{"compound": "Sn₂In₇Ag₃", "space_group": "#156", "system": "neutral interstitial H, 36-atom supercell", "method": "GGA-PBEsol", "max. displacement of host atoms [Å]": 0.168}
{"compound": "Fe₄NbZr₃P₄", "space_group": "#6", "method": "r²SCAN", "mass density [g/cc]": 7.323, "mean distance to the closest neighbouring atom [Å]": 2.387, "unit cell dimension a [Å]": 6.259, "unit cell dimension b [Å]": 3.703, "cell parameter along the c axis [Å]": 6.983, "β (conventional cell) [deg]": 90.18}
{"compound": "La₂OS₂", "system": "(010) film, film thickness ~8 Å, plane indexed on the ordered lattice, Se replacing the outermost S atoms", "method": "GGA-PBEsol", "mean distance to the closest neighbouring atom [Å]": 2.558, "distance between the outermost atomic planes [Å]": 6.359, "substituent–host nearest-neighbor distance in the film [Å]": 2.875}
{"compound": "Ga₂Ir₃La₃", "space_group": "#63", "system": "(110) facet, slab thickness = 7.8 Å", "method": "HSE", "calculated band-gap energy [eV]": 0.00}
{"compound": "In₅ZnPd₆", "space_group": "#12", "system": "(010) facet, slab thickness = 6.8 Å", "method": "r2SCAN+SOC", "remark": "doubtful: it includes the strain energy of another functional's geometry", "E_surf [J/m^2]": 0.84}
{"compound": "MoNiO₄", "space_group": "#63", "system": "(110) facet, slab thickness = 4.7 Å", "method": "r²SCAN", "largest atomic spin magnetic moment [μ_B]": 1.628}
{"compound": "ordered Hf₀.₅Zr₀.₅STe", "system": "neutral Zr-site vacancy in a sheet, 36-atom supercell", "method": "HISS", "largest atomic spin magnetic moment [μ_B]": 0.571}
{"compound": "BaCa2Au2", "space_group": "I4/mmm", "system": "(100) surface, 7.2 Å film", "method": "r²SCAN", "mean distance to the closest neighbouring atom [Å]": 3.021, "geometric slab thickness excluding atomic radii [Å]": 5.350, "min. internuclear distance [Å]": 2.745}
{"compound": "TlK₂Br₃", "space_group": "#71", "system": "(010) facet, slab thickness = 6.5 Å", "method": "HSE", "mean distance to the closest neighbouring atom [Å]": 3.227, "geometric slab thickness excluding atomic radii [Å]": 3.415, "min. internuclear distance [Å]": 3.191}
{"compound": "RhRuBaP₂", "space_group": "#119", "system": "neutral Ru-site vacancy, 25-atom supercell", "method": "GGA-PBEsol", "density of states N(E) averaged over approximately E_F ± 0.4 eV [states/eV per atom]": 0.438}
{"compound": "RuO₃", "space_group": "#182", "system": "Cl-for-O substitution, substitution level 1/18", "method": "r²SCAN", "substitution energy E_sub [eV]": 0.88}
{"compound": "Sr2Ag3Zn4Sn", "space_group": "P-4m2", "system": "neutral Sr vacancy, 30-atom cell", "method": "HSE", "density of states N(E) averaged over approximately E_F ± 0.4 eV [states/eV per atom]": 0.346}
{"compound": "VTe2", "space_group": "R3m", "system": "sheet, 1 layer", "method": "vdW-DF2", "ionization energy [eV]": 5.40}
{"compound": "SrCa2Zn2Si2", "space_group": "R-3m", "method": "MACE-MPA-0 (machine-learned potential)", "remark": "without LO-TO splitting", "top zone-centre optical mode [cm⁻¹]": 271}
{"compound": "VH4O2ICl", "space_group": "Cm", "method": "DD-r2SCANH", "remark": "not the ground state", "calculated band-gap energy [eV]": 4.92}
{"compound": "CoAgCu5", "space_group": "R3m", "system": "(11-20) surface, 6.5 Å film", "method": "GGA-PBEsol", "magnetic moment per atom [μB/atom]": 0.24}